DFT-PBEsol gives Ta3In (P4/mmm, no. 123) a lowest zone-centre optic mode frequency (negative when imaginary) of 110.4 cm^-1, a phonon-limited in-plane resistivity ρab at 300 K of 22.20 μΩ-cm, a phonon resistivity ρph parallel to c at T = 300 K of 42.84 μΩ-cm, a λe-ph of 0.304 and an electron MFP at 300 K of 6.572 nm.
DFT (r2SCAN) predicts that Ba2AuIn3 (Cm) (-3% biaxial strain in the (001) plane) has a lowest zone-centre optic mode frequency (negative when imaginary) of 35.55 cm^-1.
HSEsol+SOC gives ScIrGa (P-6m2, no. 187) a lowest zone-centre optic mode frequency (negative when imaginary) of 102.0 cm^-1.
DFT (r2SCAN) gives TaMo8 (I4/mmm, no. 139) (+2.25% shear strain between [001] and [100]) a lowest zone-centre optic mode frequency (negative when imaginary) of 126.6 cm^-1.
hybrid DFT (HSE06) gives Y2InGaN4 (Amm2) a lowest zone-centre optic mode frequency (negative when imaginary) of 71.96 cm^-1.
GFN1-xTB (tight binding) gives ordered Sc0.25In0.75N (P-43m, no. 215) a lowest zone-centre optic mode frequency (negative when imaginary) of 86.19 cm^-1.
DFT-PBEsol gives BaRuNiGe2 (I-4m2, no. 119) a lowest zone-centre optic mode frequency (negative when imaginary) of 99.59 cm^-1, a phonon-limited in-plane resistivity ρab at 300 K of 37.63 μΩ-cm, a phonon resistivity ρph parallel to c at T = 300 K of 18.80 μΩ-cm, a λe-ph of 0.222 and an electron MFP at 300 K of 9.806 nm.
PET-MAD-S 1.6 (machine-learned potential) gives Cs2AuH (R-3m, no. 166) a lowest zone-centre optic mode frequency (negative when imaginary) of 45.00 cm^-1.
DFT (r2SCAN) predicts that HfTiLi (P4/nmm, no. 129) has a lowest zone-centre optic mode frequency (negative when imaginary) of 54.93 cm^-1.
PET-OMat-S (machine-learned potential) gives Be2CuAlTe4 (I-42m, no. 121) (at 3 GPa) a lowest zone-centre optic mode frequency (negative when imaginary) of 68.58 cm^-1.
PET-OMat-S (machine-learned potential) predicts that Hf3Ru3BP2 (P-62m, no. 189) has a lowest zone-centre optic mode frequency (negative when imaginary) of 97.79 cm^-1.
DFT-PBEsol predicts that Sn5Ge2Si3 (R3m) (at 2 GPa) has a lowest zone-centre optic mode frequency (negative when imaginary) of 25.07 cm^-1.
PET-OMat-S (machine-learned potential) gives Mg5NiO6 (C2/m) a lowest zone-centre optic mode frequency (negative when imaginary) of 213.8 cm^-1.
EAM (force field) predicts that AgTi4 (I4/mmm) (+3% shear strain between [100] and [001]) has a lowest zone-centre optic mode frequency (negative when imaginary) of 80.97 cm^-1.
DFT-PBEsol gives Sc3GeSe2 (Immm, no. 71) (-3% uniaxial strain along [100]) a lowest zone-centre optic mode frequency (negative when imaginary) of 101.5 cm^-1.
PET-OMAD-S+D3(BJ) (machine-learned potential) gives ordered AlSe0.75S0.25 (Cm, no. 8) a lowest zone-centre optic mode frequency (negative when imaginary) of 47.38 cm^-1.